Computed values

Within rev-vdW-DF2, I₂Br in C2 (uniaxially strained by +1% along [100]) is found to have a conduction-band effective mass of 0.69 m_e.
C16H12N8Se2 in P-1 (at 4.5 GPa) was studied in SOGGA (remark: doubtful), where its conduction-band effective mass equals 3.59 m_e.
Within TASK, HgTe (mercury telluride) in P3₂21 is found to have a conduction-band effective mass of 0.30 m_e. Experimentally, HgTe (F-43m) has an electron mass of 0.029 m_e (2e+15 carriers per cm³, bulk).
BaGa4O7 in Pmn21 (+0.5% biaxial strain in the (001) plane) was studied in r2SCAN, where its conduction-band effective mass equals 0.35 m_e.
Rb2Na3Br5 in C2/m was studied in EV93, where its conduction-band effective mass equals 0.39 m_e.
Within rev-vdW-DF2, SiCl3 in R-3 (+2.25% shear strain between [1-100] and [11-20]) (remark: doubtful) is found to have a conduction-band effective mass of 1.47 m_e.
ZrZnN₂ in I4₁/amd was studied in HSE06, where its conduction-band effective mass equals 0.37 m_e.
Within r2SCAN, Sn₂ZnMgP₄O₁₆ in C2/m ((001) in-plane biaxial strain of +3%, no out-of-plane cell relaxation) is found to have a conduction-band effective mass of 0.49 m_e.